1. orthorhombic Mg3Pt2Ge2 (space group No. 57): DFT (r2SCAN) mean atomic volume 18 Å³ per atom
2. monoclinic Na5LiMn2(CO3)2(PO4)2 (space group No. 6): r2SCAN+U calculated Eg^dir 4.03 eV
3. triclinic CaHf7O15 (space group No. 2): DFT (r2SCAN) nearest-neighbour Hf–O distance 2.00 Å, nearest-neighbour Ca–O distance 2.28 Å
4. monoclinic Sr3Al2P4 (space group No. 15): DFT (r2SCAN) bulk modulus 56 GPa
5. Sr3Cu2Ga2 (space group Pbcm): DFT (r2SCAN) nearest-neighbour Cu–Ga distance 2.62 Å, nearest-neighbour Sr–Cu distance 3.07 Å, nearest-neighbour Sr–Ga distance 3.11 Å
6. cubic Ti2IrAl (space group No. 216): DFT (r2SCAN) unscreened Drude plasma frequency ħω_p 2.72 eV, lowest plasmon energy ħω_pl 18.84 eV, solar energy absorption of an opaque layer 50 %, visible light transmittance of a 10 nm film 13 %, mean ε2 over 800–2500 nm (interband only, no Drude term) 8.0
7. orthorhombic C6H4N2O5 (space group No. 19): r2SCAN+rVV10 nearest-neighbour H–O distance 0.99 Å, nearest-neighbour C–H distance 1.08 Å, nearest-neighbour O–N distance 1.22 Å, nearest-neighbour C–O distance 1.32 Å, nearest-neighbour spacing d(C–C) 1.37 Å
8. tetragonal TiMoGa (space group No. 139): DFT (r2SCAN) shear modulus 52.4 GPa, Young's modulus E 142 GPa, ν 0.35, calculated density 7.35 g/cc, bulk modulus 163 GPa, Ranganathan–Ostoja-Starzewski anisotropy index 7.8